tetragonal CsThIr$_4$Ge$_4$ in P4/nmm, tetragonal | DFT-PBEsol | density 11.21 g/cm³ | energy above competing phases 27 meV/atom | states at Fermi level 0.41 per eV per atom
monoclinic CuO in C2/c | r2SCAN+U+rVV10 | density 6.42 g/cm³ [experimental value: density = 6.4 g/cm³ (293 to 298 K)]
CsRbPdTeO5 in Pmmn | DFT-r2SCAN | density 5.80 g/cm³ | cohesive energy 3.72 eV/atom
hexagonal Nd$_3$CuSiS$_7$ in P6$_3$, hexagonal | DFT-r2SCAN | density 4.78 g/cm³ | energy above competing phases -58 meV/atom [experimental value: density = 4.901 g/cm³ (hexagonal, X-ray density from lattice parameters)]
tetragonal LiAlSi$_2$P$_4$ in I$\bar{4}$, tetragonal | r2SCAN+rVV10 | density 2.34 g/cm³ | energy above competing phases -10 meV/atom | cohesive energy 4.12 eV/atom
orthorhombic LuNiGe in Pnma, orthorhombic | DFT-r2SCAN | density 10.22 g/cm³ | energy above competing phases -54 meV/atom | cohesive energy 5.12 eV/atom | states at Fermi level 0.45 per eV per atom
Ta3Nb3Sn2 in P4mm | DFT-r2SCAN | density 11.53 g/cm³ | cohesive energy 6.20 eV/atom | states at Fermi level 0.90 per eV per atom
rhombohedral CaYNi$_4$ in R$\bar{3}$m, rhombohedral | DFT-r2SCAN | density 6.68 g/cm³ | energy above competing phases 27 meV/atom | cohesive energy 4.38 eV/atom | states at Fermi level 0.97 per eV per atom
rhombohedral NaLi$_5$MgTe$_4$ in R3m, rhombohedral | optB86b-vdW | density 3.51 g/cm³ | energy above competing phases 27 meV/atom
monoclinic PbSn$_3$O$_8$ in P2/m, monoclinic | r2SCAN+rVV10 | density 7.67 g/cm³ | energy above competing phases 12 meV/atom | cohesive energy 4.73 eV/atom
tetragonal Lu$_2$Mg$_5$O$_8$ in I4/mmm, tetragonal | DFT-r2SCAN | density 5.95 g/cm³ | energy above competing phases 184 meV/atom | cohesive energy 5.75 eV/atom
orthorhombic FrRbS in Pnma, orthorhombic | rev-vdW-DF2 | density 4.99 g/cm³ | energy above competing phases -25 meV/atom